Formula	Space group	Case	Theory	Remark	Result
monoclinic ZrO2	P21/c	N on O's site next to interstitial H, charge 0, on the O site with 3 Zr at 2.05 to 2.16 Å	r2SCAN	such values missed their lab check, which had only other elements	defect-induced change in the 3d binding energy of one zirconium atom 2.2 Å from the center of the defect (initial-state model, relative to the perfect crystal) -0.17 eV; defect-induced change in the 3d binding energy of one zirconium atom 2.3 Å from the center of the defect (initial-state model, relative to the perfect crystal) -0.15 eV; defect-induced change in the 3d binding energy of one zirconium atom 2.4 Å from the center of the defect (initial-state model, relative to the perfect crystal) -0.15 eV; Zr 3d ΔBE (initial state, defective minus perfect crystal, 2-atom average at 3.2 Å from the defect center) -0.01 eV
HfZrO4	Pc, #7	zinc dopant on a hafnium site, -2 charge state, polar o-phase, Hf and Zr ordered on alternate (001) planes	r2SCAN	such values missed their lab check, which had only other elements	defect-induced change in the 3d binding energy of one zirconium atom 3.3 Å from the center of the defect (initial-state model, relative to the perfect crystal) -0.41 eV; defect-induced change in the 3d binding energy of one zirconium atom 3.4 Å from the center of the defect (initial-state model, relative to the perfect crystal) -0.34 eV; initial-state ΔE_B(Zr 3d), defective minus perfect crystal, for a single atom 3.5 Å from the defect centre (lower signed value of 2 site types there) -0.45 eV; initial-state chemical shift of the zirconium 3d binding energy, referenced to the perfect lattice, for the atom with the higher value of 2 distinct kinds lying 3.5 Å from the centre of the defect -0.35 eV; defect-induced change in the 4f binding energy of one hafnium atom 3.6 Å from the center of the defect (initial-state model, relative to the perfect crystal) -0.38 eV; defect-induced change in the 3d binding energy of one zirconium atom 3.6 Å from the center of the defect (initial-state model, relative to the perfect crystal) -0.38 eV